DFT results

ScTi6Nb (P-6m2, no. 187)
functional: MACE-MPA-0 (machine-learned potential)
remark: without LO-TO splitting
ω_max(Γ): 210 1/cm